{"formula": "galena (PbS)", "sg": "Fm-3m", "case": "Ru replacing Pb", "xc": "DD-RSH-CAM", "nearest-neighbour distance dNN of Ru (neighbour: S), charge +1 [Å]": 2.45, "displacement of Ru from the lattice site in charge state +1 [Å]": 0.04, "nearest-neighbour distance dNN of Ru (neighbour: S), charge 0 [Å]": 2.47, "displacement of Ru from the lattice site in charge state 0 [Å]": 0.02}